compound; space group; case; functional; remark; result
aqueous-phase oxidation of the Si-Si bond of SiF₃-Si(SiH₃)(GeH₃)₂ (SiGe cluster model) by HO₂⁻; -; with 3 more explicit water molecules and 1 mol dm⁻³ etchant, oxidation in more than one step, not the most favourable route found; PBE0-D3(BJ)/SMD//B3LYP-D4; "this method missed its lab check; rough, as a constrained structure stands in for a saddle"; Gibbs energy barrier at 25 °C (largest rise from the reactants or any minimum reached first) 54.0 kJ/mol
h-boron nitride; -; aluminum–boron complex (Al_B–B_N), at the measured lattice, charge 0, atom: Al with 3 N at 1.80 to 2.08 Å and 1 B at 2.09 Å, part of the defect; PBEsol ΔSCF on r2SCAN geometries; such values missed their lab check, which had only other elements; core-level Al 2p binding-energy shift (relative to Al on B's site at charge 0) 0.43 eV
Ru(0001) covered by a quarter monolayer of hcp-hollow O in a (2×2) structure; -; "band of the torsion of CH3 bonded to C (mixed with the motion of the slab's own bonds; one mode per cell) at the reacting site after the step ZnEt2 → ZnEt* + Et*, in-plane cell area of 1.0 nm²"; DFT (PBEsol); "not checked against measurements; the product may have lower forms"; infrared intensity (per cell, field normal to the surface) 0.6 km/mol
La-doped polar orthorhombic HfO₂ (Pca2₁) with La on 6.25% of cation sites, compensating vacancies on 1.56% of O sites, and the dopants filling adjacent cation planes normal to b in turn; -; cell and ions relaxed to zero stress, Hf₃₀La₂O₆₃ cell, single-domain state, 1 along the long axis, 3 along P measured from the fluorite phase; HSE06 hybrid DFT; not checked against measurements; "elastic constant C44 92 GPa; elastic constant C55 74 GPa; elastic constant C66 115 GPa"
amorphous indium-zinc oxide (1:5 In:Zn); -; O atom (neighbours Zn at 1.96 Å (which has 4 O), Zn at 1.96 Å (4 O), Zn at 2.00 Å (4 O), Zn at 2.08 Å (5 O)), quenched sample no. 5, free of defects; LAK ΔSCF on r2SCAN geometries; "not checked against measurements; a learned potential made the glass"; core-level O 1s binding-energy shift (relative to its element's mean in the defect-free film) -0.13 eV
reaction Al(N(CH3)2)3* → Al(N(CH3)2)2* + N(CH3)2* on Al-terminated RuAl(100) precovered with 1.9 (EtCp) per nm²; -; in-plane cell area 1.61 nm²; optB88-vdW//rev-vdW-DF2; "the same calculation in rev-vdW-DF2 missed its lab check on clean surfaces' barriers; the layer rearranges into a higher form than its reference, and a lower one may exist; the layer has a lower arrangement that the search missed; the search may have missed a lower arrangement of the layer"; activation barrier from the adsorbed reactant 0.82 eV
SiO₂/4H-SiC(11-20) structure after nitridation; -; "interstitial H (charge +1; 7.3 Å into the 4H-SiC from the interface; nearest its centre are H at 0.0 Å, C at 1.1 Å and Si at 1.9 Å) in a stack"; PBEsol on HSE06 geometries; "atoms' shifts narrowly missed their lab check; one small model of the interface"; "initial-state C 1s binding-energy shift caused by the defect (one atom 1.1 Å from the defect's centre) 1.53 eV; initial-state Si 2p binding-energy shift caused by the defect (one atom 1.9 Å from the defect's centre, the lower in value of 2 sorts there) 0.83 eV; initial-state Si 2p binding-energy shift caused by the defect (one atom 1.9 Å from the defect's centre, the higher in value of 2 sorts there) 0.91 eV; initial-state C 1s binding-energy shift caused by the defect (one atom 2.1 Å from the defect's centre) 0.60 eV; initial-state C 1s binding-energy shift caused by the defect (one atom 2.2 Å from the defect's centre) 0.57 eV; initial-state Si 2p binding-energy shift caused by the defect (one atom 2.2 Å from the defect's centre) 0.56 eV"
amorphous indium-gallium oxide (3:1 In:Ga); -; "In atom (bonded to 5 O; 3.77 Å from the defect) at interstitial H (charge +1; as a hydroxyl; nearest metals In at 2.4 Å, In at 2.6 Å, Ga at 2.8 Å, In at 2.8 Å and In at 3.0 Å)"; r2SCAN meta-GGA; "not checked against measurements; a learned potential made the glass; includes a lasting rearrangement of the glass; without the cell's charged background, about 0.2 eV higher per unit of positive charge; with the core hole its sign may differ"; "initial-state In 1s binding-energy shift (relative to its element's mean in the defect-free film) -0.24 eV; initial-state In 1s binding-energy shift (relative to the same atom without the defect) -0.20 eV"
(110) superlattice composed of the perovskites SrZrO₃ and BaZrO₃; -; alternating layers 1 and 1 cation planes thick, unstressed, P42/nmc structure, pseudocubic setting with a ≤ b; r2SCAN+rVV10; "this method missed its lab check; functionals disagree on whether it's polar"; "soft-mode frequency along a 137 cm-1; soft-mode frequency along b 137 cm-1; soft-mode frequency along c 29 cm-1; soft-mode share of the ionic permittivity along a 0.21; soft-mode share of the ionic permittivity along b 0.21; soft-mode share of the ionic permittivity along c 0.75"
zinc-blende GaP; F-43m; vacancy of Ga next to interstitial H, charge 0, spin 1, about C3v symmetry, nucleus: P with 4 Ga at 2.36 to 2.37 Å, 3.9 Å from the atom with the most spin, mean of 3 alike; r2SCAN on HSE06 geometries; the isotropic part lacks core polarization; "isotropic ³¹P hyperfine coupling a 12.8 MHz; axial ³¹P hyperfine coupling b (A∥ = a + 2b) 6.52 MHz"
oxygen vacancy near the a-La₂O₃/a-SiO₂ interface; -; depth 6.1 Å from interface 1 into amorphous La₂O₃, site bonded to 4 La, E_F at VBM(a-La₂O₃), relative to gas-phase O₂ molecules; r2SCAN meta-GGA; "one site in one model; a lower electronic state wasn't relaxed; includes a wider rearrangement of the stack; not checked against measurements"; formation energy (charge 0) 6.15 eV
O vacancy with 2 of its neighboring O swapped for 2 N, near the a-HfO₂/a-SiO₂ interface; -; 0.3 angstroms inside the HfO₂ (amorphous) from interface 1; TASK; "one site in one model; includes a wider rearrangement of the stack; the same calculation in HSE06 missed its lab check"; transition level above valence band of amorphous HfO2 (0/-2) 4.06 eV
OH⁻-induced splitting of AlCl₂(H₂O)-AsH₂ (AlAs model cluster) at its Al–As bond under aqueous conditions; -; explicit solvation by 3 extra waters, 1 molar etchant, hydrolytic mechanism; ωB97M-V/SMD//B3LYP-D4; "this method missed its lab check; includes the metal's uptake of water; the metal may hold too few waters"; "Gibbs energy of the reactant complex relative to the separated reactants (25 °C) -76.5 kJ/mol; Gibbs energy of the first transition state relative to the separated reactants (Al-As breaks, 25 °C) -40.4 kJ/mol; Gibbs energy of the intermediate relative to the separated reactants (with the bond broken and no new group other than water on the metal, 25 °C) -64.3 kJ/mol; Gibbs energy of the product complex relative to the separated reactants (25 °C) -152.1 kJ/mol"
Si(111):OH (one OH bound to each first-layer Si); -; etch step (*Si)3Si(OH) + H2O(g) + H2O(g) → (*Si)2Si(OH)2 + *SiH + H2O(g) (H2O breaking the Si-Si back bond, with a second H2O as the proton's relay), simulation cell of 1.15 nm²; r2SCAN+rVV10; not checked against measurements; "co-adsorption energy of both molecules before reaction (negative if bound) -1.76 eV; reaction energy (from the separated reactants to the separated products) -0.36 eV; reaction energy (from the separated reactants to the separated products, at the best site found) -0.53 eV; reaction energy (from the separated reactants to the adsorbed products, before desorption) -1.17 eV"
CH₃CCH adsorbed on η2-CuAl(001) terminated by Al and Cu (axes b < c < a); -; -; detailed balance with unit sticking on optB88-vdW//rev-vdW-DF2; the same calculation in rev-vdW-DF2 missed its lab check on binding energies; "log10 of the desorption rate constant in s⁻¹ (200 °C) -4.3; log10 of the desorption rate constant in s⁻¹ (300 °C) -0.6; log10 of the desorption rate constant in s⁻¹ (400 °C) 1.9"
distorted, bare (100) slab of cubic TaN; -; "Cl atom (bonded to Si, and to Ta of the surface; one of 2 alike) of intact adsorbed SiH2Cl2, adsorbate coverage of 0.65 per nm²"; RPBE ΔSCF on r2SCAN+rVV10 geometries; "its lab check passed, but had no case like this; the thin slab distorts; the surface is metastable, as it has a lower form; the slab is probably too thin, so it may be 0.4 eV off; at best metastable, as a reacted form is lower"; core-level Cl 2p3/2 binding energy (from the Fermi level, calibrated to one measured line) 199.82 eV
amorphous mixed oxide of indium, gallium and zinc in the atomic proportions 1:4:1; -; "O atom (bonded to 3 Ga; 3.45 Å from the defect) at interstitial H (charge +1; as a hydroxyl; nearest metals Ga at 2.3 Å, Zn at 2.4 Å, Zn at 2.4 Å, Ga at 2.7 Å and Ga at 3.0 Å)"; r2SCAN meta-GGA; "not checked against measurements; a learned potential made the glass; without the cell's charged background, about 0.2 eV higher per unit of positive charge; with the core hole its sign may differ"; "initial-state O 1s binding-energy shift (relative to its element's mean in the defect-free film) 0.55 eV; initial-state O 1s binding-energy shift (relative to the same atom without the defect) 0.03 eV"
α-cristobalite SiO₂ (101) with silanol number α_OH = 4.9 nm⁻² (single silanols); -; "surface O atom (bonded to Si, and to Ru of the adsorbate; accepting an H bond from O; 0.5 Å below the adsorbate-free surface's top heavy atom) beside the adsorbed product of the step O-Ru(C5H5)* + O3 → O-Ru(C5H5O3)* (earlier: RuCp2 binds at O-H and loses Cp as CpH), adsorbate coverage of 0.61 per nm²"; r2SCAN+rVV10; the product may have lower forms; "bond length O-Si 1.60 Å; bond length O-Ru (to the adsorbate) 2.03 Å; hydrogen-bond length from H to its acceptor (accepted from O) 2.09 Å"
ordered Hf₀.₅Zr₀.₅O₂; #7; gold incorporated on the hafnium sublattice (Au_Hf), polar orthorhombic phase, Hf and Zr in alternate (001) planes, charge -2, spin 1/2, about C1 symmetry, nucleus: Au with 4 O at 2.09 to 2.24 Å, part of the defect and with the most spin; HSE06 hybrid DFT; -; "net spin on the atom (in its Voronoi cell) 0.563 electrons; net s spin on the atom (in its PAW sphere) -0.015 electrons; net p spin on the atom (in its PAW sphere) -0.005 electrons; net d spin on the atom (in its PAW sphere) 0.583 electrons"
substitutional C on the Si site near the Si₃N₄ surface covered with SiO₂; -; 1.8 Å into the amorphous SiO2 from interface 2, at a site bonded to 1 N + 3 O, Fermi level at the VBM of amorphous Si3N4, against graphite and Si; r2SCAN meta-GGA; "one site in one model; includes a wider rearrangement of the stack; not checked against measurements"; formation energy (charge 0) 3.91 eV
an extra K atom in amorphous W64B20N16; -; relaxed from the largest voids, mean over sites; r2SCAN meta-GGA; "this method missed its lab check; a learned potential made the glass; single hops understate the barrier to diffusion"; "barrier of the easiest single hop 3.13 eV; solution energy at the easiest hop's saddle (against bulk K) 7.75 eV"
monoclinic (P21/c) ZrO2 with Ce on 6.25% of the cation sites; -; clamped to the polar phase's (111) plane at +1% biaxial strain, in its own lowest orientation, one quasi-random Zr30Ce2O64 cell; DFT-LDA; not checked against measurements; energy relative to the polar Pca21 film 27.4 meV per formula unit
Rh(EtCp)(chd) adsorbed on Rh(111) precovered with 7.6 O per nm²; -; 1.57 nm² cell, chd: 1,3-cyclohexadiene; r2SCAN+rVV10//rev-vdW-DF2; "the same calculation in rev-vdW-DF2 missed its lab check on clean surfaces; the energy of spin polarization is rev-vdW-DF2's; the layer rearranges into a lower form than its reference; includes a transfer of charge that depends on the cell, and is probably overstated; the layer has a lower arrangement that the search missed; the search may have missed a lower arrangement of the layer; the slab's lower magnetic state isn't used; it binds differently on the clean surface"; change in adsorption energy from the clean surface (positive if weaker) 0.50 eV
clean MgO(100) surface; -; "surface Mg atom (bonded to 3 O, and to F of the adsorbate; 0.6 Å above the adsorbate-free surface's top heavy atom) beside reacted XeF2 (split into Xe (with no bond to the surface) and 2 × F (on Mg)), adsorbate coverage of 0.71 per nm²"; r2SCAN ΔSCF on r2SCAN+rVV10 geometries; "its lab check passed, but had no case like this; its calibration, in a metal, may not carry over; other products may be lower"; core-level Mg 2p3/2 binding energy (from the vacuum level of the adsorbate-free surface, calibrated to one measured line) 54.37 eV